{"formula": "clean (111) surface of palladium", "case": "reacted Mo(CO)6 (split into C5MoO5 (on Pd) and CO (on Pd)), coverage 0.95 per nm²", "xc": "r²SCAN on r²SCAN+rVV10 geometries", "remark": "other products may be lower", "work function with the adsorbate [eV]": 5.83}
{"formula": "bare TiN(100)", "case": "adsorbed product of the step WF6 → WF5* + F*, coverage 0.86 per nm²", "xc": "r²SCAN on r²SCAN+rVV10 geometries", "remark": "the program warned about the relaxation's electronic state; the product may have lower forms", "work function with the adsorbate [eV]": 4.83}
{"formula": "clean (110) surface of tungsten", "case": "intact adsorbed SiH2I2, coverage 0.88 per nm²", "xc": "r²SCAN on r²SCAN+rVV10 geometries", "remark": "at best metastable, as a reacted form is lower", "work function with the adsorbate [eV]": 4.56}
{"formula": "clean (111) surface of rhodium", "case": "intact adsorbed MoCl5, coverage 1.01 per nm²", "xc": "r²SCAN on r²SCAN+rVV10 geometries", "remark": "includes a rearrangement of the slab", "work function with the adsorbate [eV]": 5.72}
{"formula": "clean (111) surface of aluminum", "case": "adsorbed product of the step H2O → OH* + H* (H2O dissociates at a bond to H), coverage 0.91 per nm²", "xc": "r²SCAN on r²SCAN+rVV10 geometries", "remark": "the product may have lower forms", "work function with the adsorbate [eV]": 4.08}